Calculated properties

## CuAl₂Si₄O₁₂ in P1̄
r²SCAN+U+rVV10 results
formation energy per atom: -2.88 eV/atom

## CoRhGe₂ in Pmn2₁
LDA results
formation energy per atom: -0.42 eV/atom

## ZrSn2Te4 in Pbam
r²SCAN+rVV10 results
G: 11 GPa
Young's modulus: 28 GPa

## CaRh₃As₂ in C2/m, neutral calcium-site vacancy
r²SCAN results
vacancy-induced change in total magnetic moment: 0.00 μB

## (111)-oriented HfFeCo₂ surface in P4/mmm
r²SCAN results
surface formation energy: 2.44 J/m2

## (102)-oriented SnSb₃S₃Br₅ surface in P1
r²SCAN+rVV10 results
surface formation energy: 0.23 J/m2

## ZnBe₂S₃ in Cc
r²SCAN results
formation energy per atom: -1.12 eV/atom

## DyCuO₂ in P6₃/mmc
HSE06 results
remark: 4f levels left out
calculated energy band gap: 3.94 eV

## T2-MgAl2C2 in P-3m1, (11-20) surface, against: water
r²SCAN+rVV10 results
ionisation potential from a semi-local functional: 4.77 eV
χ (semilocal DFT): 2.65 eV

## Ti2TaGa2C2 in P-3m1, (0001) surface
r²SCAN results
WF: 4.22 eV

## Sr₂Al₂Ge₃ in C2/m
r²SCAN results
G: 33 GPa
Young's modulus: 81 GPa

## Zr₃WRe₅ in R3̄
r²SCAN results
G: 69 GPa
Young's modulus: 190 GPa